DFT results

H-terminated Ge(110) (one H per top Ge atom) with 2.9 H per nm² additionally adsorbed, in-plane supercell area: 1.36 nm2; r2SCAN+rVV10 (remark: a rebuilt layer, which a real surface needn't reach); average H–Ge bond length of added H bonded to 1 Ge: 1.538 Å